{"compound": "rhombohedral HfGeBr6", "space_group": "#146", "method": "HSE06+D3", "magnetic moment [Bohr magnetons per atom]": 0.00}
{"compound": "CaEu2Te3", "space_group": "P-3m1", "method": "DFT-r2SCAN", "remark": "the magnetic order is undecided", "magnetic moment [Bohr magnetons per atom]": 2.33}
{"compound": "TaMo2O6", "space_group": "P42nm", "method": "r²SCAN+U", "magnetic moment [Bohr magnetons per atom]": 0.00}
{"compound": "tetragonal strontium europium bismuth oxide Sr2Eu2Bi2O", "space_group": "#139", "method": "DFT-r2SCAN", "magnetic moment [Bohr magnetons per atom]": 2.00}
{"compound": "orthorhombic ThScMn4 intermetallic", "space_group": "#36", "method": "DFT-r2SCAN", "magnetic moment [Bohr magnetons per atom]": 0.00}
{"compound": "NiRuP", "space_group": "Pnma", "method": "DFT-r2SCAN", "magnetic moment [Bohr magnetons per atom]": 0.05}
{"compound": "PbLu2Se4", "space_group": "I-4m2", "method": "r²SCAN+rVV10", "magnetic moment [Bohr magnetons per atom]": 0.00}
{"compound": "tetragonal rubidium manganese bromide Rb2MnBr4", "space_group": "#139", "method": "r²SCAN+rVV10", "magnetic moment [Bohr magnetons per atom]": 0.00}
{"compound": "rhombohedral K3N2F9", "space_group": "#155", "method": "r²SCAN+rVV10", "magnetic moment [Bohr magnetons per atom]": 0.00}
{"compound": "monoclinic copper platinum chloride Cu2PtCl6", "space_group": "#14", "method": "r²SCAN+rVV10", "magnetic moment [Bohr magnetons per atom]": 0.00}
{"compound": "triclinic OsC2O2I3", "space_group": "#1", "method": "r²SCAN+D3", "magnetic moment [Bohr magnetons per atom]": 0.00}
{"compound": "trigonal manganese niobium oxide Mn3Nb6O11", "space_group": "#164", "method": "DFT-r2SCAN", "magnetic moment [Bohr magnetons per atom]": 0.00}
{"compound": "Li5V3O8", "space_group": "P212121", "method": "r²SCAN+U", "magnetic moment [Bohr magnetons per atom]": 0.00}
{"compound": "trigonal Y2CI2", "space_group": "#164", "method": "DFT-PBE", "magnetic moment [Bohr magnetons per atom]": 0.00}
{"compound": "RbFePdF6", "space_group": "Pnma", "method": "r²SCAN+U", "magnetic moment [Bohr magnetons per atom]": 0.33}
{"compound": "PbCdIn2Te4", "space_group": "R3m", "method": "r²SCAN+rVV10", "magnetic moment [Bohr magnetons per atom]": 0.00}